{"formula": "ordered Cd0.8Hg0.2S0.4Te0.6", "sg": "No. 8", "xc": "PET-OMAD-S (machine-learned potential)", "Debye characteristic temperature from elastic data [K]": 165.6}